DFT results

Task: estimate the PBE0-D3(BJ) result for the gas-phase reaction TaF4(OtBu) → TaF4(OH) + Me2C=CH2 (remark: not checked against measurements).
Answer: enthalpy of activation at 298 K (one step) 147.4 kJ/mol and activation entropy ΔS‡ at T = 298 K and p = 1 bar for a single step 16 J/(mol K)

Q: What does HSE06 on r²SCAN geometries give for an O atom (bonded to 2 In and 2 Zn; 3.83 Å from the defect) at an O vacancy holding two H (charge 0; as two H on metals; the missing O was bonded to 2 In and 1 Ga; nearest metals Ga at 1.8 Å, In at 2.3 Å, Zn at 2.8 Å, In at 2.9 Å and Zn at 3.5 Å) in amorphous InGaZnO4 (cooled at 270 K/ps) (remark: such values missed their lab check; a learned potential made the glass; includes a lasting rearrangement of the glass)?
A: The ¹⁷O NMR quadrupolar coupling parameter C_Q is 1.72 MHz.

Task: estimate the HSE06 hybrid DFT result for interstitial H in amorphous In-Ga-O with an In/Ga atomic ratio of 1/1 (avg. of 8 sites, 1 In + 1 Ga around the O of the OH group) (remark: a learned potential made the glass; not checked against measurements).
Answer: smallest single-jump barrier for the proton to move to another O, charge +1 0.81 eV

Q: What does transition-state theory on optB88-vdW//r²SCAN+rVV10 (no better than guessing on published processes) give for the initial uptake of HfCl4 after the inhibitor diethyl disulfide (100 Pa; a full layer wherever it stays) on pristine Ru(0001) compared to a-HfO2 with a surface OH density of 6.7 per nm² (p_precursor = 10 Pa) (remark: r2SCAN+rVV10 missed its lab check on sticking probabilities; first steps on ideal surfaces, not a film's selectivity; one patch of a glass that a learned potential made; the limits are for a further step that takes 1 s or no time; this approach missed its lab check on selectivity; uptake on HfO2 may be too high; uptake on Ru(0001) is rough)?
A: The lower bound on log10 of the ratio of uptake rates, Ru(0001) to HfO2, at 250 °C is -7.4, the lower bound on log10 of the ratio of uptake rates, Ru(0001) to HfO2, at 350 °C is -8.9, the upper limit of the common logarithm of the uptake rate on Ru(0001) divided by that on HfO2, 250 °C is -5.7 and the upper limit of the common logarithm of the uptake rate on Ru(0001) divided by that on HfO2, 350 °C is -5.5.

Task: estimate the RPBE on r²SCAN+rVV10 geometries result for lone molybdenum atom on a free-standing one-layer 1T-HfS2 membrane with two S vacancies, one in each face and as near each other as possible (remark: not checked against measurements; assumes that the spin changes freely).
Answer: trans-sheet penetration energy barrier measured from the as-landed position 1.57 eV

Task: estimate the r²SCAN + Landauer transport result for magnesium substituted on the Cu sublattice at the symmetric (101)[010] tilt grain boundary in θ-CuAl2 (number of solute atoms per unit GB area = 4.34 nm⁻²) (remark: this method missed its lab check on pure metals' clean boundaries; a lower structure of the clean boundary exists; the solute changed the boundary's structure; may not be converged).
Answer: solute contribution to the specific grain boundary resistance 0.146 fΩ m², specific resistance 0.815 fΩ m², mean probability of electron backscattering at the interface 44.3 % and Landauer conductance divided by cross-sectional area 0.5441 ×10¹⁵ S/m²

Q: What does r2SCAN meta-GGA give for the point defect H_i in molybdenite (MoS2) [P63/mmc, No. 194] (2H polytype, at the measured lattice, charge 0, Cs symmetry, local vibrational mode: the 2nd highest of 3, a bend or wag of H across its bond to S)?
A: The harmonic wavenumber ν̃ is 631 cm^-1 and the harmonic vibrational wavenumber after ³²S → ³⁴S substitution of one S atom 1.40 Å from the H of the defect is 630 cm^-1.

Q: What does r²SCAN+rVV10 give for one Li atom on free-standing monolayer 1T-PtSe2 with one Pt vacancy (where it lands from above) (remark: this method missed its lab check)?
A: The signed height from the midplane of the layer, positive above is 2.66 Å.

Q: What does PBE0-D3(BJ)//ωB97X-D3(BJ) give for the gas-phase dissociative ionization e⁻ + SnCl3(OMe) → SnCl3⁺ + OCH3 + 2 e⁻ (remark: not checked against measurements)?
A: The thermochemical threshold Eth(0 K) is 11.52 eV.

Task: estimate the PBE0-D3(BJ)//ωB97X-D3(BJ) result for the gas-phase dissociative electron attachment e⁻ + V(SiH3)3 → V(SiH3)2⁻ + SiH3 (remark: not checked against measurements).
Answer: thermochemical threshold Eth(0 K) -0.40 eV

Task: estimate the harmonic transition-state theory on r²SCAN+rVV10//rev-vdW-DF2 result for Al(C2H5)Br* dissociation to AlBr* + C2H5* on Al3Ti(110)-Al (remark: the same calculation in rev-vdW-DF2 missed its lab check on barriers).
Answer: log10(kf/s⁻¹) at 200 °C 7.8, log10(kf/s⁻¹) at 300 °C 8.7, log10(kf/s⁻¹) at 400 °C 9.2 and log10 of the site-normalized backward rate constant in s⁻¹ at unit coverages, 300 °C 12.9

Task: estimate the PBEsol ΔSCF on r²SCAN+rVV10 geometries result for an O atom (in O2; bonded to O, and to Si of the surface) of reacted O2 (turned into CH3O2 (with CH3 from the slab, on Si)) on α-cristobalite SiO2(101) with OSiMe3 and OH coverages of 2.4 and 2.4 nm⁻² (0.61 nm⁻² coverage) (remark: not checked against measurements; one of several forms of this termination; other products may be lower; less sure, as electrons probably drifted into a level that the hole pulls down).
Answer: oxygen 1s core-electron binding energy shift (ΔCEBE) from O bonded to 2 H in gaseous H2O -1.93 eV

Q: What does r²SCAN+rVV10 give for an unsupported 5-cation-layer slab model of the (111) surface of cubic fluorite CeO2 (Fm-3m) (after adsorption of 3 H2O per 51 Å² on each of the two surfaces) (remark: the same calculation in HSE06 missed its lab check; sensitive to the arrangement of H; the k-mesh can miss a band edge)?
A: The ionisation energy from the bulk band edge (face with the higher vacuum level) is 6.62 eV and the bulk-based ionization potential (IP) of the surface with lower E_vac is 6.19 eV.

Task: estimate the harmonic transition-state theory on optB88-vdW//rev-vdW-DF2 result for the surface reaction RhCl(CO)2(ads) + BH2(ads) → Rh(CO)2(ads) + BH2Cl(ads) on Rh(211) (remark: the same calculation in rev-vdW-DF2 missed its lab check on barriers).
Answer: log10 of the forward rate constant in s⁻¹ at 200 °C, per site at unit coverages 3.5, log10 of the forward rate constant in s⁻¹ at 300 °C, per site at unit coverages 5.1, log10 of the forward rate constant in s⁻¹ at 400 °C, per site at unit coverages 6.2 and log10 of the site-normalized backward rate constant in s⁻¹ at unit coverages, 300 °C 7.9

Q: What does transition-state theory on rev-vdW-DF2//r²SCAN+rVV10 give for octylphosphonic acid adsorbed on bare Ru(0001) (1.57 nm² cell) (remark: this method missed its lab check on desorption; crowded by its periodic images)?
A: The Arrhenius parameter Ea of molecular desorption at 250 °C is 1.91 eV, the log10[k_des,mol (s⁻¹)] at 150 °C is -2.5, the log10[k_des,mol (s⁻¹)] at 250 °C is 1.9, the log10[k_des,mol (s⁻¹)] at 350 °C is 4.9 and the log10[k_des,mol (s⁻¹)] at 450 °C is 7.0.

Task: estimate the DFT (PBEsol) result for randomly distributed B interstitials in Ir [Fm-3m, No. 225] (N_defects/N_sites = 12.0/100).
Answer: root-mean-square displacement of atoms from their ideal lattice positions 0.14 Å, largest principal strain against the perfect crystal at equal volume (in any cell, uncertain by up to 2 points) 0.4 % and mean number of iridium neighbours around an interstitial 6

Q: What does r²SCAN on r²SCAN+rVV10 geometries give for reacted WF6 (split into F4W (on Al and N) and 2 × F (on Al)) on bare AlN(10-10) surface (1.08 nm⁻² coverage) (remark: other products may be lower)?
A: The change in vacuum level on adsorption (after minus before) is 1.97 eV.

Task: estimate the RPBE//r²SCAN+rVV10 result for a full inhibitor layer of (dimethylamino)dimethyl(octyl)silane (bound by SiMe2(nOct)(NMe2) → SiC11H26N* + CH3*) on pristine W(110) (1.3 molecules per nm² in a 1.48 nm² surface cell) (remark: r2SCAN+rVV10 missed its lab check on layers' densities and losses; this form may be reached only by further steps).
Answer: layer-averaged reaction energy per molecule 0.38 eV and reaction energy for returning the most weakly bound molecule to the layer 0.75 eV

Q: What does r2SCAN meta-GGA give for polar orthorhombic (Pca21) Hf0.5Zr0.5O2 with Ce on 12.5% of the cation sites (stress-free, one quasi-random Hf14Zr14Ce4O64 cell)?
A: The mean strain-clamped static permittivity, electronic plus ionic is 26.3, the static dielectric tensor component ε11 at fixed strain, with 1 along the long axis a is 22.6, the static dielectric constant along b at fixed strain is 27.8 and the static relative permittivity εr along the polar c-axis at constant strain is 28.4.

Task: estimate the HSE06 hybrid DFT result for polar orthorhombic (Pca21) Hf0.5Zr0.5O2 with Ge on 3.12% of the cation sites and uncompensated vacancies on 3.12% of the O sites (stress-free, one quasi-random Zr16Hf15GeO62 cell) (remark: not checked against measurements).
Answer: mean strain-clamped static permittivity, electronic plus ionic 23.2, mean electronic dielectric constant 4.77, static dielectric tensor component ε11 at fixed strain, with 1 along the long axis a 19.7, static dielectric constant along b at fixed strain 25.3 and static relative permittivity εr along the polar c-axis at constant strain 24.7

Task: estimate the PBE0-D3(BJ)//ωB97X-D3(BJ) result for the gas-phase dissociative electron attachment e⁻ + Si(nPr)Cl3 → SiCl3 + nPr⁻ (remark: not checked against measurements).
Answer: thermochemical threshold Eth(0 K) 3.91 eV

Q: What does B2GP-PLYP-D3(BJ)//ωB97X-D3(BJ) give for gaseous Te2 (name: ditellurium) (remark: not checked against measurements; spin-contaminated)?
A: The adiabatic ionization energy is 8.25 eV.

Q: What does HSE06 on r²SCAN geometries give for an O atom (bonded to 1 Ga and 2 Zn; 2.84 Å from the defect) at an O vacancy holding one H (charge +1; as H on metal; the missing O was bonded to 2 Ga and 1 Zn; nearest metals Ga at 1.8 Å, Zn at 1.9 Å, Zn at 2.5 Å, Ga at 3.2 Å and Zn at 3.6 Å) in amorphous Ga-Zn oxide (Ga:Zn = 1:2) (remark: such values missed their lab check; a learned potential made the glass; includes a lasting rearrangement of the glass)?
A: The ¹⁷O NMR quadrupolar coupling parameter C_Q is 5.60 MHz.

Q: What does RPBE//r²SCAN+rVV10 give for the reaction Zn* + 2 F* + SiCl4(g) → ZnFCl(g) + SiFCl3(g) at the added Zn atom (originally bonded to 5 F) on ZnF2(110) slab with one more ZnF2 unit (1.65 nm² surface cell) (remark: r2SCAN+rVV10 missed its lab check on which materials etch)?
A: The overall reaction energy per removed atom is -0.36 eV.